compound, symmetry, case, functional, remark, result
B31 NiSi, -, "(0 0 1) facet, 5.5 Å film", DFT (PBEsol), -, "near-Fermi-level density of states (DOS, window half-width ≈ 0.2 eV) 0.576 states/eV per atom"
TaWS4, "Cm, #8", "2D sheet, 1 layer", r2SCAN+D3(BJ)-ATM, -, "near-Fermi-level density of states (DOS, window half-width ≈ 0.2 eV) 0.348 states/eV per atom"
NiMoP2, "P6_3/mmc, #194", "(10-10) facet, 5.8 Å film", DFT (r2SCAN), -, "near-Fermi-level density of states (DOS, window half-width ≈ 0.2 eV) 0.591 states/eV per atom"
Zr5C2N3, "C2/m, #12", -, DFT (r2SCAN), -, "near-Fermi-level density of states (DOS, window half-width ≈ 0.2 eV) 0.261 states/eV per atom"
ordered Ta0.5Nb0.5N, "P-6m2, #187", "(11-20) facet, 4.4 Å film", DFT (PBE), -, "near-Fermi-level density of states (DOS, window half-width ≈ 0.2 eV) 0.806 states/eV per atom"
MoP2, "Cmc2_1, #36", -, DFT (PBEsol), -, "near-Fermi-level density of states (DOS, window half-width ≈ 0.2 eV) 0.165 states/eV per atom"
ordered Ta0.5Nb0.5C, "P4/mmm, #123", -, rev-vdW-DF2, -, "near-Fermi-level density of states (DOS, window half-width ≈ 0.2 eV) 0.328 states/eV per atom; average Fermi velocity 8.683 10⁵ m/s"
PtNiSi2, "P4mm, #99", "(1 1 0) facet, 9.2 Å film", DFT (r2SCAN), "doubtful: the cells may differ in a second way, such as a distortion that only some of them made, so their differences needn't come from the stated change", "near-Fermi-level density of states (DOS, window half-width ≈ 0.2 eV) 0.191 states/eV per atom"
Nb2AsP, Imm2, -, optB88-vdW, doubtful, "near-Fermi-level density of states (DOS, window half-width ≈ 0.2 eV) 0.177 states/eV per atom; average Fermi velocity 3.052 10⁵ m/s"
ZnGeSb2, "P-4m2, #115", "2D sheet, 1 layer", vdW-DF-cx, -, "near-Fermi-level density of states (DOS, window half-width ≈ 0.2 eV) 0.284 states/eV per atom"
hcp Cd, P63/mmc, "(0001) surface, 16.9 Å film", DFT (PBE), -, "near-Fermi-level density of states (DOS, window half-width ≈ 0.2 eV) 0.240 states/eV per atom"
CuScAsCl, "R3m, #160", -, DFT-LDA, -, "near-Fermi-level density of states (DOS, window half-width ≈ 0.2 eV) 0.870 states/eV per atom; average Fermi velocity 2.680 10⁵ m/s; maximum atom-resolved spin moment 0.000 Bohr magnetons"
TaNiSi, "F-43m, #216", "(1 1 0) facet, 6.0 Å film", WC, -, "near-Fermi-level density of states (DOS, window half-width ≈ 0.2 eV) 0.608 states/eV per atom"
rock-salt InN, Fm-3m, -, WC, doubtful, "near-Fermi-level density of states (DOS, window half-width ≈ 0.2 eV) 0.009 states/eV per atom"
W2Mo, "Cmme, #67", "(1 1 0) facet, 6.4 Å film", DFT (PBEsol), -, "near-Fermi-level density of states (DOS, window half-width ≈ 0.2 eV) 0.983 states/eV per atom"
PbSn4, I-4m2, -, DFT (PBEsol), doubtful, "near-Fermi-level density of states (DOS, window half-width ≈ 0.2 eV) 0.130 states/eV per atom"